Simulation summary

Task: estimate the DD-PBE0 on r2SCAN geometries result for indium interstitial in amorphous Si₂N₂O (cell average, taking the minimum-energy configuration from each cell) (remark: not checked against measurements; a learned potential made the glass; charge or spin leaves the guest in some cells; the guest binds to a flaw of the glass in some cells).
Answer: charge-state transition level (+/0) referenced to the VBM 3.86 eV

Task: estimate the r2SCAN result for B substituting for Hf in monoclinic HfO₂ (charge -1, C1 symmetry, local vibrational mode: the 2nd highest of 3) (remark: its lab check passed, but had no case like this).
Answer: ¹¹B→¹⁰B isotope shift of the harmonic frequency for the defect's B atom 37.9 1/cm

Task: estimate the r2SCAN ΔSCF on r2SCAN+rVV10 geometries result for a Br atom (in Br2HHfO; bonded to Hf; one of 2 alike) of the adsorbed product of the step O-HfBr3* + H2O → O-HfBr2(OH)* + HBr (earlier: HfBr4 binds at O-H and loses Br as HBr) on silanol-terminated SiO₂ (α-cristobalite, (101) face) with 4.9 single ≡Si–OH sites per nm² (coverage = 0.61/nm2) (remark: not checked against measurements; the product may have lower forms).
Answer: Br 3d5/2 binding energy minus that of Br bonded to Hf in gaseous HfBr₄ -1.69 eV, initial-state component of the Br 3d5/2 binding energy shift with respect to Br bound to Hf in gaseous HfBr₄ -1.30 eV and screening term in ΔEB(Br 3d5/2) relative to Hf-bound Br in HfBr₄(g) -0.39 eV

Q: What does ωB97M-V//ωB97X-D3(BJ) give for the gas-phase dissociative electron attachment e⁻ + HfF4(thf) → HfF3(thf)⁻ + F (thf: tetrahydrofuran) (remark: not checked against measurements)?
A: The thermochemical onset at 0 K is 6.51 eV.

Task: estimate the r2SCAN+rVV10//rev-vdW-DF2 result for W(OH)F₄(ads) → WOF₄(ads) + H(ads) on the W(110) surface (remark: the same calculation in rev-vdW-DF2 missed its lab check).
Answer: activation energy (Ea) relative to the adsorbed reactant state 0.72 eV

Task: estimate the ωB97M-V//r2SCAN+rVV10 result for the reaction Al* + 3 F* + 3 Si(CH3)3(OCH3)(g) → Al vacancy + Al(OCH3)3(g) + 3 SiF(CH3)3(g) at a top Al atom (originally bonded to 4 F and 2 O) on amorphous AlOF (in a rebuilt form of the surface, 1.39 nm² cell) (remark: r2SCAN+rVV10 missed its lab check on which materials etch; one site of one small amorphous model).
Answer: overall energy of reaction per atom etched 5.35 eV

Task: estimate the B2GP-PLYP-D3(BJ)//ωB97X-D3(BJ) result for the gas-phase ion-pair formation e⁻ + RuCl(CO)3 → Ru(CO)3⁺ + Cl⁻ + e⁻ (remark: not checked against measurements).
Answer: thermochemical onset at 0 K 7.52 eV

Task: estimate the ωB97M-V/SMD//B3LYP-D4 with no outer waters result for [MnO₄]- in aqueous media (tetrahedral shape, 2S + 1 = 1).
Answer: intrinsic atomic orbital (IAO) charge of the Mn atom 1.51 e and average partial charge on an oxo oxygen atom from intrinsic atomic orbital analysis -0.63 e